Within PBEsol, from the Fermi surface, K3Ni2P2 [C2/m] is found to have a mean free-carrier plasma frequency ωpl of 1.71 eV.
Within r²SCAN, from the Fermi surface, the yttrium titanium germanide YTiGe [P4/nmm] is found to have a mean free-carrier plasma frequency ωpl of 2.81 eV.
Within r²SCAN, from the Fermi surface, intermetallic Mg2Ga5 [I4/mmm] is found to have a mean free-carrier plasma frequency ωpl of 4.88 eV.
Within r²SCAN+rVV10, from the Fermi surface, LaB2C2 [P4/mbm] is found to have a mean free-carrier plasma frequency ωpl of 4.74 eV.
PdSeCl [P42/mmc] was studied in r²SCAN+rVV10, from the Fermi surface, where its mean free-carrier plasma frequency ωpl equals 4.51 eV.
Within r²SCAN+rVV10, from the Fermi surface, the lithium fluoride Li7F [R-3m] is found to have a mean free-carrier plasma frequency ωpl of 5.44 eV.
Within r²SCAN+rVV10, from the Fermi surface, anti-CdI2-type dititanium oxide is found to have a mean free-carrier plasma frequency ωpl of 3.81 eV.
Within r²SCAN, from the Fermi surface, VMo2P [I-42m] is found to have a mean free-carrier plasma frequency ωpl of 1.89 eV.
Within r²SCAN, from the Fermi surface, the yttrium ruthenium silicide YRuSi [P4/nmm] is found to have a mean free-carrier plasma frequency ωpl of 3.45 eV.
InNb2CS2 [P-3m1] was studied in r²SCAN+rVV10, from the Fermi surface, where its mean free-carrier plasma frequency ωpl equals 4.90 eV.
HfNb3GaC3 [P3m1] was studied in r²SCAN, from the Fermi surface, where its mean free-carrier plasma frequency ωpl equals 1.18 eV.
Within r²SCAN+rVV10, from the Fermi surface, the sodium copper sulfide NaCu2S2 [P-3m1] is found to have a mean free-carrier plasma frequency ωpl of 2.85 eV.
Within r²SCAN+rVV10, from the Fermi surface, the thorium iridium boride ThIr3B2 [P6/mmm] is found to have a mean free-carrier plasma frequency ωpl of 4.93 eV.
Within r²SCAN, from the Fermi surface, intermetallic Y5In3 [P63/mcm] is found to have a mean free-carrier plasma frequency ωpl of 1.63 eV.
Within PBE, from the Fermi surface, intermetallic Ta2RuPd2 [Immm] is found to have a mean free-carrier plasma frequency ωpl of 4.57 eV.
Cu2Sb-type MnFeAs was studied in r²SCAN, from the Fermi surface, where its mean free-carrier plasma frequency ωpl equals 0.87 eV.
Rh3Bi2S2 [C2/m] was studied in r²SCAN, from the Fermi surface, where its mean free-carrier plasma frequency ωpl equals 2.48 eV.
LuTaCN [P4/nmm] was studied in a sum over the Fermi surface (r²SCAN on LDA's structure, without spin-orbit coupling), where its mean free-carrier plasma frequency ωpl equals 4.78 eV, its smallest principal value of the plasma frequency tensor equals 1.97 eV, its maximum plasma frequency over all directions equals 5.69 eV, its root mean square Fermi velocity equals 6.60 10⁵ m/s, its ρλ figure of merit equals 15.3 10⁻¹⁶ Ω m² and its ρλ along the best axis equals 11.2 10⁻¹⁶ Ω m².
the nickel beryllium silicide Ni2BeSi2 [P-3m1] was studied in r²SCAN, from the Fermi surface, where its mean free-carrier plasma frequency ωpl equals 5.27 eV.
Within r²SCAN, from the Fermi surface, Ta2V3Ga [R-3m] is found to have a mean free-carrier plasma frequency ωpl of 3.80 eV.
Within r²SCAN, from the Fermi surface, ZrCl [R-3m] is found to have a mean free-carrier plasma frequency ωpl of 1.15 eV.
Within r²SCAN, from the Fermi surface, Th3In [Pm-3m] is found to have a mean free-carrier plasma frequency ωpl of 4.24 eV.
Within r²SCAN+rVV10, from the Fermi surface, the potassium copper phosphide KCu4P2 [R-3m] is found to have a mean free-carrier plasma frequency ωpl of 4.10 eV.
Within r²SCAN, from the Fermi surface, CaZnSi [P63/mmc] is found to have a mean free-carrier plasma frequency ωpl of 1.54 eV.
Within r²SCAN, from the Fermi surface, intermetallic Y5Pt3 [P4/ncc] is found to have a mean free-carrier plasma frequency ωpl of 2.13 eV.
Li3Ce3BeB2 [P-62m] was studied in r²SCAN, from the Fermi surface, where its mean free-carrier plasma frequency ωpl equals 2.00 eV.
the lanthanum gallium germanide LaGaGe7 [Amm2] was studied in r²SCAN, from the Fermi surface, where its mean free-carrier plasma frequency ωpl equals 2.58 eV.
Within r²SCAN, from the Fermi surface, the cesium manganese telluride CsMnTe2 [I-4m2] is found to have a mean free-carrier plasma frequency ωpl of 1.96 eV.
the lanthanum yttrium bismuth oxide LaYBiO2 [C2/m] was studied in r²SCAN+rVV10, from the Fermi surface, where its mean free-carrier plasma frequency ωpl equals 3.20 eV.
LuIrIn [P-62m] was studied in r²SCAN+rVV10, from the Fermi surface, where its mean free-carrier plasma frequency ωpl equals 3.29 eV.
TiO [P-62m] was studied in r²SCAN+rVV10, from the Fermi surface, where its mean free-carrier plasma frequency ωpl equals 1.93 eV.
the cesium niobium tin iodide Cs2Nb3Sn5I [R-3m] was studied in r²SCAN, from the Fermi surface, where its mean free-carrier plasma frequency ωpl equals 3.19 eV.